tetragonal BaTiO$_3$ [P4mm]
functional: r2SCAN+rVV10 with independent particles and HSE06's gap, where absorption reaches 1 per μm
remark: by direct transitions alone, 0.39 eV above the indirect gap
photon energy at which the absorption coefficient reaches 1 μm⁻¹: 3.71 eV

ordered Ga$_{0.5}$Al$_{1.5}$Te$_3$ [P1]
functional: r2SCAN+rVV10 with independent particles and HSE06's gap, where absorption reaches 1 per μm
remark: by direct transitions alone, 0.32 eV above the indirect gap
photon energy at which the absorption coefficient reaches 1 μm⁻¹: 1.62 eV

Cd$_2$GeAs$_4$ [Pnma]
functional: r2SCAN+rVV10 with independent particles and HSE06's gap, where absorption reaches 1 per μm
remark: by direct transitions alone, 0.28 eV above the indirect gap
photon energy at which the absorption coefficient reaches 1 μm⁻¹: 1.03 eV

Cd2TiNbO6 [R-3]
functional: r2SCAN with independent particles and HSE06's gap, where absorption reaches 1 per μm
remark: by direct transitions alone, 0.07 eV above the indirect gap
photon energy at which the absorption coefficient reaches 1 μm⁻¹: 3.07 eV